At the r2SCAN+rVV10 level, Tl3AsSe3 (R3m) shows a CBM effective mass of 0.33 m_0.

According to DFT-r2SCAN, Ac2MgSnO6 (R-3) has a CBM effective mass of 0.41 m_0.

According to DFT-r2SCAN, Y3InSb4O16 (P2) has a CBM effective mass of 0.39 m_0.

According to r2SCAN+rVV10, BaCaSn (Pnma) has a CBM effective mass of 0.30 m_0.

According to r2SCAN+rVV10, trigonal KSnSb (P3m1) has a CBM effective mass of 0.23 m_0.

According to r2SCAN+rVV10, PtGeSe (P213) has a CBM effective mass of 0.67 m_0.

At the DFT-r2SCAN level, rhombohedral InCrHf2Se6 (R-3) shows a CBM effective mass of 0.58 m_0.

At the DFT-r2SCAN level, β-SrCN2 (R-3m) shows a CBM effective mass of 0.59 m_0.

According to r2SCAN+D4, ZrNBr (R-3m) has a CBM effective mass of 0.81 m_0.

According to DFT-r2SCAN, tetragonal Sr6Si2NH (I4/m) has a CBM effective mass of 0.31 m_0.

According to r2SCAN+rVV10, hexagonal MnSe (P6_3/mmc) has a CBM effective mass of 0.80 m_0.

At the DFT-r2SCAN level, tetragonal Bi2CdTa2O9 (I4/mmm) shows a CBM effective mass of 0.44 m_0.